Calculations on Ca₂La₂MgTi₃O₁₂ (space group P1) with r2SCAN yield an electronic dielectric permittivity ε_el (r2SCAN meta-GGA) of 5.08.